crystal	symmetry	case	functional	average outward displacement of the defect's nearest neighbors [Å]	maximum displacement of a host atom from its unrelaxed position [Å]
triclinic Y6Ge2SbSe3	P-1, #2	neutral missing germanium atom (V_Ge), cell size N_atoms = 36	DFT (r2SCAN)	0.101	0.154
orthorhombic V13Mo3	Amm2, #38	neutral missing molybdenum atom (Va_Mo) (next to 3 Mo and 11 V), cell size N_atoms = 32	DFT (r2SCAN)	-0.046	0.141